DFT results

PBE+D3(BJ) run on Mg3Zn2O5 (Immm) finished: hole mass (harmonic mean over directions) = 1.549 m_e
r²SCAN run on GaAg2LuO4 (P-1), atomic ordering with P-1 symmetry finished: hole mass (harmonic mean over directions) = 1.360 m_e
RPBE run on Ge2Bi2Te5 (Cm) (remark: doubtful: the gap is so narrow that the bands may be inverted) finished: hole mass (harmonic mean over directions) = 0.349 m_e
GGA-PBE run on ordered MgSn0.5Si0.5O3 (Cm), same cell size and shape as Mg2SiGeO6 (remark: doubtful) finished: hole mass (harmonic mean over directions) = 4.029 m_e
GGA-PBE run on Al2LuYO6 (P-3m1), under biaxial strain of -1.6% in the (0001) plane finished: hole mass (harmonic mean over directions) = 1.221 m_e, energy relative to the unstrained cell = 4.773 meV/atom, mean in-plane stress, positive in tension = -3.979 GPa
GGA-PBEsol run on ordered In0.6Al0.4P (I-4m2) finished: hole mass (harmonic mean over directions) = 0.231 m_e
rSCAN run on tin dioxide, free-standing 2D crystal finished: hole mass (harmonic mean over directions) = 3.561 m_e
GFN1-xTB (tight binding) run on GeSi2N4 (Pm), -2.4% biaxial strain in the (100) plane finished: hole mass (harmonic mean over directions) = 2.152 m_e, energy relative to the unstrained cell = 12.98 meV/atom, mean in-plane stress, positive in tension = -7.483 GPa
PW91 run on CsI (Fm-3m) finished: hole mass (harmonic mean over directions) = 1.181 m_e
optB88-vdW run on ordered SrHf0.5Zr0.5O3 (Pmm2), under 9 GPa pressure (remark: doubtful) finished: hole mass (harmonic mean over directions) = 1.214 m_e
GGA-PBEsol run on ordered Mg0.5Zn0.5S0.75Se0.25 (P3m1) finished: hole mass (harmonic mean over directions) = 0.575 m_e
GGA-PBE run on ordered In0.5GaAl0.5S3 (R3) finished: hole mass (harmonic mean over directions) = 0.636 m_e
GGA-PBEsol run on 24R-SiC (R3m), +3% biaxial strain in the (0001) plane, other dimensions held finished: hole mass (harmonic mean over directions) = 0.509 m_e, energy relative to the unstrained cell = 32.76 meV/atom, mean in-plane stress, positive in tension = 15.90 GPa; vs lab value: unstrained SiC (4H, P63mc): hole mass 1 m_e (density-of-states)
PBE+U run on Bi2YO4Cl (P4/mmm) (remark: doubtful) finished: hole mass (harmonic mean over directions) = 1.034 m_e
PBE+D3(BJ) run on ordered CuGa0.5Al0.5Te2 (I-4) finished: hole mass (harmonic mean over directions) = 0.126 m_e
GGA-PBE run on Ti2SrPbO6 (Pmm2) (remark: doubtful) finished: hole mass (harmonic mean over directions) = 1.475 m_e